DFT results

Compound & Case & Functional & Remark & gas-phase electronic energy term in the Gibbs free energy barrier ΔG‡ at 25 °C [kJ/mol] & Implicit solvation contribution to the free energy barrier at 25 °C [kJ/mol] & Zero-point correction to the Gibbs free energy barrier at 25 °C [kJ/mol] & Thermal correction to ΔH‡ at 25 °C (ZPE not included) [kJ/mol] & −TΔS contribution to ΔG‡ at 25 °C [kJ/mol] \\
\hline
Zr(OH)$_{3}$-NHZr(OH)$_{3}$ + HF/H$_{3}$O⁺ reaction (aq, Zr–N cleavage, cluster model of oxidized Zr nitride surface) & reactants plus 3 explicit H2O, preformed etchant complex conc. 1 M, incoming group attaches to the metal first & ωB97M-V/SMD//B3LYP-D4 & this method missed its lab check; rough, as its top isn't a saddle; the metal has fewer neighbors than in many solids, so may react far more easily than its film; the metal may hold too few waters; ωB97M-V's barriers on metals are below measured ones; forms with a further bridge, which can be much lower, were left out & 53.4 & 15.9 & -9.6 & 0.4 & -2.0 \\